Simulation summary

Al3Pd2RhHf3(10-10) slab (space group P-62m), film 18.6 angstroms in thickness
functional: r2SCAN meta-GGA
electron work function: 4.0 eV

Nb5HfC4(100) slab (space group C2/m), film 13.2 angstroms in thickness
functional: HSEsol
remark: doubtful: it includes the strain energy of another functional's geometry
surface energy σ: 2.5 J/m2

SnHgCu2Te4 (space group I-42m)
functional: BEEF-vdW
E_f: -0.1 eV per atom

Cu2Ca2PAs (space group P-6m2), neutral Cu-on-Ca antisite (Cu_{Ca}), 24-site supercell, all Δμ = 0 relative to the elemental phases
functional: rev-vdW-DF2
defect formation enthalpy ΔH_f: 3.5 eV

BiMnCsCl6 (space group P312)
functional: DFT (PBEsol)
E_f: -1.3 eV per atom

TiPd9Al2 (space group P4/mmm), Li substituting for Pd (site 3 of 4), 1 in 36
functional: HISS
density of states N(E) averaged over approximately E_F ± 0.4 eV: 0.300 states/eV per atom

AsSeCl (space group P3m1), sheet, 3 layers
functional: PET-OMAD-S+D3(BJ) (machine-learned potential)
cleavage energy: 0.5 J/m2

HfPbTl2S4 (space group C2/c), neutral Pb-on-Tl antisite (Pb_{Tl}), 32-site supercell
functional: DFT (PBEsol)
computed maximum bandgap in the neighbourhood of the Fermi energy: 0.563 eV
computed occupied-unoccupied gap: 0.000 eV

AlPd3Sc2 (space group P-3m1), Al-site Cd (Cd_{Al}), 1-in-8 replacement
functional: SevenNet-l3i5 (machine-learned potential)
energy of substitution: 0.5 eV

TiCs2P2 (space group Ibam), Ti-site Nb (Nb_{Ti}), 1-in-6 replacement
functional: r²SCAN+rVV10
energy of substitution: 1.0 eV

Sn2CdO2Br2 (space group C2/m)
functional: rVV10
electron band mass: 0.43 m_0

delafossite copper indium oxide (space group R-3m)
functional: HSE06 hybrid DFT
computed maximum bandgap in the neighbourhood of the Fermi energy: 1.681 eV
computed occupied-unoccupied gap: 1.681 eV

IrAsTe (space group P213), neutral Ir-on-Te antisite, 48-atom cell, from the pure elements
functional: DFT-LDA
remark: doubtful: it includes the strain energy of another functional's geometry
defect formation enthalpy ΔH_f: 3.7 eV

NiPt3Co2(0001) slab (space group P-3m1), film 6.4 angstroms in thickness
functional: DFT (PBEsol)
surface energy σ: 1.5 J/m2

alpha-lithium azide(010) slab, film 9.9 angstroms in thickness
functional: HSE06 hybrid DFT
IP: 6.7 eV

HgMnO3 (space group R-3)
functional: r²SCAN+rVV10
maximum atom-resolved spin moment: 2.603 μ_B

Y2SrF8 (space group P4/mmm), neutral Y self-interstitial (Y_{i}), 33-site supercell, all Δμ = 0 relative to the elemental phases
functional: r2SCAN meta-GGA
defect formation enthalpy ΔH_f: 2.4 eV

Ga4BNP4 (space group Cm)
functional: DFT (PBEsol)
electron band mass: 0.32 m_0

TaGeSb (space group P4/nmm), (100) surface, 9.3 Å film
functional: r2SCAN meta-GGA
density of states N(E) averaged over approximately E_F ± 0.2 eV: 0.561 states/eV per atom

Ga5Mn6 (space group P6_3/mmc), neutral H interstitial (H_{i}), 44-site supercell
functional: DFT (PBEsol)
density of states N(E) averaged over approximately E_F ± 0.4 eV: 0.699 states/eV per atom
near-E_F spin polarization: 19.09 %
total spin magnetic moment of the cell: 46.69 μ_B
maximum atom-resolved spin moment: 2.389 μ_B

BaNi3P2 (space group C2/m), (100) surface, 19.8 Å film
functional: r²SCAN+rVV10
electron work function: 3.3 eV

Fe4As4SbP3 (space group Cm)
functional: MS0
electron band mass: 1.24 m_0

PtTi3C2 (space group P6_3/mmc), C-site N (N_{C}), 1-in-16 replacement
functional: HSE06 hybrid DFT
density of states N(E) averaged over approximately E_F ± 0.4 eV: 0.399 states/eV per atom

Ga2In5AlTe4Se4 (space group Pm)
functional: r²SCAN+D4
remark: doubtful: it includes the strain energy of another functional's geometry
enthalpy of mixing ΔH_mix from the R3m end members In3GaTe2Se2 and Al3GaTe2Se2: -3.509 meV/atom